Calculated properties

1. non-crystalline In-Zn oxide of metal composition In:Zn = 1:5, Zn atom (bonded to 4 O; 3.21 Å from the defect) at interstitial H (charge -1; as H on metal; nearest metals Zn at 1.7 Å, Zn at 1.7 Å, Zn at 2.9 Å, Zn at 3.1 Å and Zn at 3.2 Å): HSE06 on r2SCAN geometries (remark: such values missed their lab check; a learned potential made the glass; usually not the lowest form at this charge) ⁶⁷Zn NQCC (C_Q) -23.9 MHz
2. non-crystalline Ga-Zn oxide of metal composition Ga:Zn = 1:5, Zn atom (bonded to 5 O at 1.93 to 2.27 Å), melt-quench model no. 6, without defects: r²SCAN (remark: such values missed their lab check; a learned potential made the glass) ⁶⁷Zn NQCC (C_Q) -24.9 MHz, EFG tensor asymmetry 0.83
3. non-crystalline Ga-Zn oxide of metal composition Ga:Zn = 1:2, Zn atom (bonded to 4 O; 3.29 Å from the defect) at an O vacancy holding one H (charge +1; as H on metal; the missing O was bonded to 2 Ga and 1 Zn; nearest metals Zn at 1.9 Å, Ga at 2.0 Å, Ga at 2.4 Å, Zn at 3.2 Å and Ga at 3.3 Å): HSE06 on r2SCAN geometries (remark: such values missed their lab check; a learned potential made the glass) ⁶⁷Zn NQCC (C_Q) 21.2 MHz